DFT results

formula, space group, system, theory, result
LiRuSi2O6, R3, -, CHGNet 0.3.0 (machine-learned potential), Voigt–Reuss–Hill shear modulus 85.41 GPa; Hill-averaged Young's modulus 225.7 GPa; second-order elastic constant C11 340.1 GPa; second-order elastic constant C12 159.9 GPa; second-order elastic constant C13 142.8 GPa; second-order elastic constant C33 327.3 GPa
Cr8Pt, I4/mmm, on the lattice of V8Pt, SevenNet-l3i5 (machine-learned potential), Voigt–Reuss–Hill shear modulus 28.99 GPa; Hill-averaged Young's modulus 80.31 GPa; second-order elastic constant C11 173.5 GPa; second-order elastic constant C12 107.2 GPa; second-order elastic constant C13 90.09 GPa; second-order elastic constant C33 138.8 GPa
Cu2HfS2Se, C2/m, -, PET-OMAD-S (machine-learned potential), Voigt–Reuss–Hill shear modulus 21.53 GPa; Hill-averaged Young's modulus 56.36 GPa; Hill-averaged Poisson ratio 0.309; isotropic aggregate V_P 3.473 km s⁻¹; S-wave velocity of the polycrystalline material 1.826 km s⁻¹; Debye temperature Θ_D from the average sound velocity 226.9 K
GeNa4Si3, Pmm2, -, PET-OMAD-S (machine-learned potential), Voigt–Reuss–Hill shear modulus 17.18 GPa; Hill-averaged Young's modulus 42.97 GPa; Hill-averaged Poisson ratio 0.250; isotropic aggregate V_P 4.855 km s⁻¹; S-wave velocity of the polycrystalline material 2.802 km s⁻¹; Debye temperature Θ_D from the average sound velocity 322.9 K
PtSi3Zr, P2/m, -, PET-OMat-S (machine-learned potential), Voigt–Reuss–Hill shear modulus 62.76 GPa; Hill-averaged Young's modulus 164.3 GPa; Hill-averaged Poisson ratio 0.309; isotropic aggregate V_P 5.570 km s⁻¹; S-wave velocity of the polycrystalline material 2.927 km s⁻¹; Debye temperature Θ_D from the average sound velocity 380.5 K
CoNi5Pd2, Cmmm, -, EAM (force field), Voigt–Reuss–Hill shear modulus 58.52 GPa; Hill-averaged Young's modulus 156.4 GPa; Hill-averaged Poisson ratio 0.337; isotropic aggregate V_P 4.942 km s⁻¹; S-wave velocity of the polycrystalline material 2.453 km s⁻¹; Debye temperature Θ_D from the average sound velocity 357.3 K
In3Ga5P5As3, Pmm2, -, MACE-MPA-0 (machine-learned potential), Voigt–Reuss–Hill shear modulus 33.13 GPa; Hill-averaged Young's modulus 85.63 GPa; Hill-averaged Poisson ratio 0.292; H_V (empirical estimate) 5.003 GPa; isotropic aggregate V_P 4.934 km s⁻¹; S-wave velocity of the polycrystalline material 2.673 km s⁻¹
C12H32N2Se9, C2, -, r2SCAN+D3(BJ), Voigt–Reuss–Hill shear modulus 2.48 GPa; Hill-averaged Young's modulus 6.78 GPa; Hill-averaged Poisson ratio 0.366
NaTlBr2Cl2, Cm, -, PET-OMat-S+D3(BJ) (machine-learned potential), Voigt–Reuss–Hill shear modulus 7.81 GPa; Hill-averaged Young's modulus 20.07 GPa; Hill-averaged Poisson ratio 0.285
aluminium tantalate, Cmcm, -, SevenNet-l3i5 (machine-learned potential), Voigt–Reuss–Hill shear modulus 42.82 GPa; Hill-averaged Young's modulus 111.1 GPa; Hill-averaged Poisson ratio 0.297; isotropic aggregate V_P 4.916 km s⁻¹; S-wave velocity of the polycrystalline material 2.640 km s⁻¹; Debye temperature Θ_D from the average sound velocity 380.8 K
Cl3CsLi2, P-4m2, -, PBEsol, Voigt–Reuss–Hill shear modulus 10.65 GPa; Hill-averaged Young's modulus 27.65 GPa; second-order elastic constant C11 39.58 GPa; second-order elastic constant C12 11.34 GPa; second-order elastic constant C13 19.04 GPa
SrNi2Si2, I4/mmm, -, SevenNet-0 (machine-learned potential), Voigt–Reuss–Hill shear modulus 30.34 GPa; Hill-averaged Young's modulus 80.52 GPa; second-order elastic constant C11 139.7 GPa; second-order elastic constant C12 55.18 GPa; second-order elastic constant C13 56.54 GPa; second-order elastic constant C33 94.09 GPa
barium nickel niobate, P-3m1, -, CHGNet 0.3.0 (machine-learned potential), Voigt–Reuss–Hill shear modulus 52.46 GPa; Hill-averaged Young's modulus 137.7 GPa; second-order elastic constant C11 195.3 GPa; second-order elastic constant C12 86.15 GPa; second-order elastic constant C13 83.43 GPa; second-order elastic constant C33 205.5 GPa
Br6Cu2Te, R-3, -, MACE-MPA-0+D3(BJ) (machine-learned potential), Voigt–Reuss–Hill shear modulus 8.27 GPa; Hill-averaged Young's modulus 21.58 GPa; second-order elastic constant C11 42.73 GPa; second-order elastic constant C12 16.31 GPa; second-order elastic constant C13 7.98 GPa; second-order elastic constant C33 25.11 GPa
Cu2I4Mg, I-42m, -, MACE-MPA-0+D3(BJ) (machine-learned potential), Voigt–Reuss–Hill shear modulus 8.49 GPa; Hill-averaged Young's modulus 22.56 GPa; second-order elastic constant C11 29.27 GPa; second-order elastic constant C12 21.02 GPa; second-order elastic constant C13 18.07 GPa; second-order elastic constant C33 26.47 GPa
Ba3Ge2Zn2, Immm, -, HSE06, Voigt–Reuss–Hill shear modulus 19.57 GPa; Hill-averaged Young's modulus 48.83 GPa; Hill-averaged Poisson ratio 0.248; isotropic aggregate V_P 3.356 km s⁻¹; S-wave velocity of the polycrystalline material 1.943 km s⁻¹; Debye temperature Θ_D from the average sound velocity 203.3 K